[LAK on r²SCAN geometries] amorphous In-Ga-O with In:Ga = 2:1, O atom (bonded to 4 In; 3.61 Å from the defect) at an O vacancy holding one H (charge -1; as H on metal; the missing O was bonded to 1 In and 2 Ga; nearest metals In at 1.5 Å, Ga at 2.1 Å, Ga at 2.1 Å, In at 3.2 Å and Ga at 3.4 Å) (remark: such values missed their lab check; a learned potential made the glass; the structure isn't a minimum in HSE06; it may ionize in a larger cell; metals trap two of the electrons, and in HSE06 such forms are almost never as stable as charge +1): quadrupole coupling C_Q of ¹⁷O = 1.33 MHz
[HSE06] single germanium vacancy near the boundary between SiO2 and (110) Si0.75Ge0.25 pseudomorphically strained to silicon, 2.9 Å into the Si0.75Ge0.25 from interface 1, site bonded to 1 Ge + 3 Si, EF at the Si0.75Ge0.25 VBM, vs. Ge (remark: one site in one model; a nearby site is lower; a lower state of another sort isn't counted; not checked against measurements): formation energy (charge +1) = 3.78 eV
[r2SCAN] O vacancy near the interface of orthorhombic HfO2(100) on amorphous SiO2, 1.8 Å inside o-HfO2 from interface #1, site with 3 Hf neighbours (remark: one site in one model; the defect moves or rebonds away from this site; the same calculation in HSE06 missed its lab check): transition level above valence band of orthorhombic HfO2 (+2/0) = 4.20 eV
[PBEsol ΔSCF on r²SCAN+rVV10 geometries] clean Ge(100)-p(2×2) surface with asymmetric dimers, C atom (bonded to 2 H, C and Al; one of 3 alike) of intact adsorbed AlEt3, coverage 0.78 × 10¹⁴ cm⁻² (remark: its lab check passed, but had no case like this; at best metastable, as a reacted form is lower): core-level C 1s binding energy (from the vacuum level of the adsorbate-free surface, calibrated to one measured line) = 287.79 eV
[ωB97X-D3(BJ)] SiCl(OH)3 + H2O → Si(OH)4 + HCl (gas-phase protonolysis): activation entropy at 298 K and 1 bar (from separated reactants, singlet path) = -164.9 J/(mol K), zero-point contribution to the activation enthalpy (from separated reactants, singlet path) = 14.6 kJ/mol
[r²SCAN with semicore states] amorphous In-Ga-Zn oxide (In:Ga:Zn = 3:2:1), O atom (bonded to 1 In, 1 Ga and 1 Zn at 1.95 to 2.15 Å), defect-free, quenched sample 4 (remark: such values missed their lab check; a learned potential made the glass): quadrupole coupling C_Q of ¹⁷O = 3.45 MHz
[a mean-field microkinetic model on RPBE//rev-vdW-DF2 (worse than guessing on published processes)] thermal ALD of ZrAl3 on Al-terminated D023-ZrAl3(110) from ZrF4, then AlH3(N(CH3)3), doses: 10 Pa for 2 s then 100 Pa for 10 s, with 5 s purges (remark: this model missed its lab check; some by-products' volatility is assumed; the cycles deposit an excess of the co-reactant's metal, off the film's composition; the amount may depend on the film's assumed reach; the co-reactant alone keeps depositing its own metal): net Al growth per cycle (400 °C) = 5.9e+06 atoms/nm², net Zr growth per cycle (400 °C) = 4.6 atoms/nm²
[G0W0@ωB97X-D3(BJ)//ωB97X-D3(BJ)] gaseous InMeCl2, name: dichloro(methyl)indium (remark: not checked against measurements): binding energy of occupied level 2 (counted from the highest, with levels of like energy grouped) = 11.4 eV, binding energy of occupied level 3 (counted from the highest, with levels of like energy grouped) = 11.8 eV, binding energy of occupied level 4 (counted from the highest, with levels of like energy grouped) = 12.2 eV, binding energy of occupied level 5 (counted from the highest, with levels of like energy grouped) = 12.3 eV, binding energy of occupied level 6 (counted from the highest, with levels of like energy grouped) = 14.7 eV, binding energy of occupied level 7 (counted from the highest, with levels of like energy grouped) = 15.0 eV
[HSE06 ΔSCF on r²SCAN geometries] β-Ga2O3, complex formed by gallium-site beryllium and a missing oxygen atom (Be_Ga–v_O), charge +1, on the O site with 3 Ga at 1.84 to 1.94 Å and the Ga site with 4 O at 1.84 to 1.87 Å, atom: O with 1 Be at 1.58 Å and 3 Ga at 2.05 to 2.06 Å, 1.6 Å from the defect (remark: such values missed their lab check): core-level O 1s binding-energy shift (relative to the same site in the perfect crystal) = 0.00 eV, core-level O 1s binding-energy shift (relative to the mean over O's sites in the perfect crystal) = 0.10 eV
[r²SCAN ΔSCF on r²SCAN+rVV10 geometries] bare GaAs (110) substrate, Pt atom (bonded to 4 C, and to As of the surface) of intact adsorbed Pt(MeCp)Me3, coverage 0.74 × 10¹⁴ cm⁻² (remark: its lab check passed, but had no case like this; partly dissociated, with a bond stretched by over 18%; its calibration, in a metal, may not carry over; less sure for a transition metal in a compound): core-level Pt 4f7/2 binding energy (from the vacuum level of the adsorbate-free surface, calibrated to one measured line) = 78.35 eV
[rev-vdW-DF2//r²SCAN+rVV10] bare anatase TiO2(101), reaction Ti* + CH3COOH(g) → Ti(CH3COO)* + H* (on O) at a top Ti atom (originally bonded to 5 O), 1.55 nm² cell (remark: not checked against measurements): reaction energy of the ligand's uptake = -1.18 eV
[LAK on r²SCAN geometries] amorphous Ga-Zn-O with Ga:Zn = 2:1, O atom (bonded to 2 Ga and 1 Zn; 3.55 Å from the defect) at an O vacancy (charge +2; the missing O was bonded to 2 Ga and 1 Zn; nearest metals Ga at 1.9 Å, Ga at 2.1 Å, Zn at 2.5 Å, Ga at 3.4 Å and Ga at 3.5 Å) (remark: such values missed their lab check; a learned potential made the glass; the sign means little, as η is near 1): quadrupole coupling C_Q of ¹⁷O = -3.03 MHz
[HSE06 ΔSCF] amorphous Al2O3 on amorphous SiO2, O atom (bonded to 1 H at 1.05 Å and 2 Al at 1.77 to 1.81 Å; bonded to the added H; 0.6 Å into the amorphous Al2O3 from the interface) at an O vacancy with added H (charge +3; 0.6 Å into the amorphous Al2O3 from the interface) in a stack (remark: atoms' shifts narrowly missed their lab check; one small model of the interface; includes a wider rearrangement of the stack; atoms move off their sites; the passivant doesn't stay bonded at the defect): core-level O 1s binding-energy shift (relative to the mean line inside the amorphous Al2O3 without the defect) = 3.55 eV
[PBE0-D3(BJ)//ωB97X-D3(BJ)] IrCl3 + HCOOH → Ir(HCOO)Cl2 + HCl (gas-phase protonolysis) (remark: the same calculation in ωB97M-V missed its lab check on transition metals' reaction enthalpies; strong spin-orbit coupling is left out): reaction enthalpy at 298 K = -18.5 kJ/mol
[ωB97M(2) with measured sublimation enthalpies and rev-vdW-DF2's formation energy of the solid] the reaction Ni(CH2CHCH2)2(g) + 3 SiH3Cl(g) → NiSi2(s) + SiCl3CH2CHCH2(g) + CH3CHCH2(g) + 4 H2(g) (remark: the same calculation in ωB97M-V missed its lab check): reaction enthalpy at 298 K = -2.14 eV
[r²SCAN+rVV10//rev-vdW-DF2] reaction Al(C2H5)3* → Al(C2H5)2* + C2H5* on Al-terminated RuAl(100) precovered with 2.5 acac per nm², 1.61 nm² cell, acac: acetylacetonate (remark: the same calculation in rev-vdW-DF2 missed its lab check on clean surfaces' barriers): activation barrier from the adsorbed reactant = 1.30 eV, energy of the transition state relative to the gas-phase reactant = -0.16 eV